Formula, System, Method, Remark, Zn 2p XPS binding energy shift vs. the mean over Zn atoms in the defect-free film [eV]
low-density amorphous InGaZnO₄ (5.24 g/cm³), "Zn atom (neighbours O at 1.86 and 1.97 Å; H at 1.57 Å; nearest metal Ga at 2.99 Å; 1.57 Å from the defect) at an O vacancy holding one H (charge -1; as H on metal; the missing O was bonded to 1 In and 2 Zn; nearest metals In at 1.7 Å, Zn at 1.8 Å, Zn at 1.9 Å, Zn at 2.5 Å and Zn at 3.2 Å)", LAK ΔSCF on r²SCAN geometries, "not checked against measurements; a learned potential made the glass; metals trap two of the electrons, and in HSE06 such forms are almost never as stable as charge +1; without the cell's charged background, about 0.2 eV higher per unit of positive charge", 0.54